DFT results

LiCaAlF6 (space group #149) was studied in vdW-DF, where its energy difference ΔE with respect to the P-31c ordered configuration equals 1.675 meV atom⁻¹.